DFT results

We ran r2SCAN+rVV10 on an O vacancy near the interface of HfO2 on Si(001) (1.1 Å into the amorphous HfO2 from interface 1, the upper (001) face of Si against HfO2, total charge 0, reaction: the O vacancy + H2 → 2 H on its cations) (remark: one path at one site in one model; the bonds that change differ from those named; more than one step, with one saddle converged; not checked against measurements) and found that its apparent reaction barrier measured from the isolated neutral site and gaseous H2 is 0.85 eV.
When an O vacancy near the interface of SiO2 with the polar basal-plane faces of 4H-SiC, model 3 (0.7 Å into the amorphous SiO2 from interface 1, the Si face, (0001), of 4H-SiC against SiO2, total charge 0, reaction: among the atoms of Si-Si + H2, a step that breaks H-H and forms Si-H and Si-H) is calculated with r²SCAN (remark: one path at one site in one model; a more direct path may be much lower; not checked against measurements), the apparent reaction barrier measured from the isolated neutral site and gaseous H2 is 1.21 eV.
When a regular Ga–O bond near the HfO2/GaN(0001) interface (0.0 Å into the GaN from interface 1, the Ga face, (0001), of GaN against HfO2, total charge 0, reaction: among the atoms of Ga-O + H2, a step that breaks O-Hf, O-Hf, Hf-O, Hf-O, Hf-H, Hf-O, O-Hf and H-H and forms O-H, O-Hf, Hf-O, O-Hf, Hf-O, Hf-O, Hf-H and Hf-O) is calculated with HISS (remark: one path at one site in one model; a more direct path may be much lower; may include a change elsewhere in the stack; the top is that of the reactants' approach, before the bond breaks; not checked against measurements), the apparent reaction barrier measured from the isolated neutral site and gaseous H2 is 1.09 eV.